Q: What does PBEsol+SOC give for Gd(Lu) in fergusonite LuNbO4 (1 of 4 replaced)?
A: The calculated maximum bandgap in the neighbourhood of the Fermi energy is 3.380 eV and the calculated E_LUMO − E_HOMO is 3.380 eV.

Task: estimate the DFT (r2SCAN) result for Rb4PtP2 (space group C2/m).
Answer: average volume per atom 38.0 Å^3/atom

Q: What does vdW-DF-cx give for Cd2TiO4 (space group P4_322) (remark: doubtful: it includes the strain energy of another functional's geometry)?
A: The ΔH_f is -2.22 eV/atom.

Q: What does DFT (r2SCAN) give for the L21 ScCu2Al(110) surface (d_slab = 4.3 Å)?
A: The mean density of states in a window of roughly ±0.2 eV centred on E_F is 0.450 states/eV per atom.

Task: estimate the MS2 result for Mn(Pd) in PdSe2 (space group Pa-3) (1 of 8 replaced).
Answer: mean density of states in a window of roughly ±0.4 eV centred on E_F 0.579 states/eV per atom

Task: estimate the DFT (PBEsol) result for Ni(Cu) in La2Pd3CuAl4 (space group P-4m2) (1 of 4 replaced).
Answer: mean density of states in a window of roughly ±0.4 eV centred on E_F 0.722 states/eV per atom

Task: estimate the DFT (r2SCAN) result for Zr4AsSe2S3 (space group C2/m).
Answer: average volume per atom 22.1 Å^3/atom

Task: estimate the WC result for the Ni3AgSn3(010) surface (space group Cm) (d_slab = 6.1 Å).
Answer: mean density of states in a window of roughly ±0.2 eV centred on E_F 0.570 states/eV per atom

Q: What does DFT (r2SCAN) give for Pb5S4Se (space group I4/m)?
A: The unit-cell edge length a is 9.513 Å, the cell parameter along the c axis is 6.017 Å, the crystal density is 7.582 g/cc, the average nearest-neighbor distance ⟨d_NN⟩ is 2.975 Å and the shortest interatomic distance d_min is 2.967 Å.

Q: What does HISS give for the In4AlP2Sb3(010) surface (space group Cm) (d_slab = 6.5 Å)?
A: The IP is 5.46 eV.

Task: estimate the PET-MAD-S 1.6 (machine-learned potential) result for Ra2ZrO4 (space group I4/mmm).
Answer: elastic constant C44 34.78 GPa, ν (Hill average) 0.282, isotropic aggregate V_P 4.426 km s⁻¹, polycrystalline shear wave velocity 2.438 km s⁻¹ and Debye temperature from elastic constants 307.8 K

Q: What does hybrid DFT (HSE06) give for V(Zn)^{×} (site 3 of 3) in Zn12In (space group C2/m) (26-atom host supercell)?
A: The mean density of states in a window of roughly ±0.4 eV centred on E_F is 0.289 states/eV per atom.

Task: estimate the DFT (PBEsol) result for the Y5HfP6(010) surface (space group C2/m) (d_slab = 17.6 Å).
Answer: electron work function 3.38 eV

Task: estimate the hybrid DFT (HSE06) result for the (100) surface of BaZnTiSe4 (space group P4/nbm) (16.3 Å film).
Answer: average nearest-neighbor distance ⟨d_NN⟩ 2.541 Å, geometric slab thickness excluding atomic radii 15.14 Å and shortest interatomic distance d_min 2.378 Å

Task: estimate the rMS-RPBEl result for Ir6Te15Se (space group P-1) (large pair separation) (remark: doubtful: it includes the strain energy of another functional's geometry).
Answer: pair binding energy (negative = bound) -0.002 eV

Q: What does DFT (PBEsol) give for the Ba2PdCuP2(11-20) surface (space group P-6m2) (d_slab = 8.3 Å)?
A: The mean density of states in a window of roughly ±0.2 eV centred on E_F is 0.584 states/eV per atom.

Task: estimate the DFT (r2SCAN) result for the Ta2SnO6(010) surface (space group C2/m) (d_slab = 3.8 Å).
Answer: IP 5.91 eV

Task: estimate the DFT (PBEsol) result for Ga(B) in VW2B2 (space group P4/mbm) (1 of 12 replaced).
Answer: mean density of states in a window of roughly ±0.4 eV centred on E_F 0.466 states/eV per atom

Q: What does PBEsol+DMFT give for Co(Cu) in CaCuAs (space group P31m) (1 of 9 replaced)?
A: The maximum long-time d-shell magnetic moment in the paramagnetic phase is 1.868 μB and the maximum instantaneous local moment of a d shell is 1.972 μB.

Task: estimate the PET-OMAD-S (machine-learned potential) result for H(i)^{×} in Mg2TaPd9 (space group P4/mmm) (supercell size: 24 atoms, reference: pure elements).
Answer: formation energy -0.73 eV

Q: What does DFT (r2SCAN) give for Ge substituting for Nb in cubic perovskite BaNbO3 (space group Pm-3m) (1 in 8)?
A: The unit-cell edge length a is 4.079 Å, the average distance from the impurity site to the 6 nearest atoms is 1.946 Å and the per-atom volume change ΔV/V_0 is -1.521 %.

Task: estimate the LAK result for V2MoGe2 (space group P4/mbm).
Answer: mean density of states in a window of roughly ±0.4 eV centred on E_F 0.784 states/eV per atom

Task: estimate the DFT (PBEsol) result for ZnBi2F8 (space group C2/m) (remark: without LO-TO splitting).
Answer: top zone-centre optical mode 520 cm⁻¹

Task: estimate the MACE-MPA-0 (machine-learned potential) result for V2Fe5 (space group I4/mmm).
Answer: average volume per atom 12.1 Å^3/atom

Q: What does DFT (r2SCAN) give for LaAlS3 (space group R-3c)?
A: The conduction-band effective mass is 0.73 m0.

Q: What does DFT (PBEsol) give for the (11-20) surface of Ti4AuC2Sb (space group P-6m2) (6.2 Å film)?
A: The surface formation energy is 2.03 J/m2.

Q: What does DFT (r2SCAN) give for the (100) surface of beta-BiFeO3 (space group Pnma) (11.1 Å film) (remark: not the ground state; doubtful: the result may have an error that comes from the set-up or the analysis)?
A: The max. atomic spin moment m_s is 4.058 μB.

Q: What does HSE12s give for V(Cu)^{×} (site 3 of 3) in Ca2Cu4AlGe3 (space group P-4m2) (30-atom host supercell)?
A: The mean density of states in a window of roughly ±0.4 eV centred on E_F is 0.351 states/eV per atom.

Q: What does hybrid DFT (HSE06) give for the (100) surface of RuPt4Pd3 (space group I4/mmm) (9.7 Å film) (remark: doubtful: it includes the strain energy of another functional's geometry)?
A: The surface formation energy is 2.03 J/m2.

Task: estimate the DFT (r2SCAN) result for a neutral Ru-on-Nb antisite in Nb2MoRu9 (space group P4/mmm) (48-atom cell, from the pure elements).
Answer: formation energy 1.16 eV

Q: What does hybrid DFT (HSE06) give for the LaZnAs2(100) surface (space group P4/nmm) (d_slab = 6.1 Å) (remark: doubtful: it includes the strain energy of another functional's geometry)?
A: The surface formation energy is 0.71 J/m2.

Task: estimate the PET-OMAD-S (machine-learned potential) result for the TiTaWAl(110) surface (space group P4mm) (d_slab = 9.2 Å).
Answer: surface formation energy 2.40 J/m2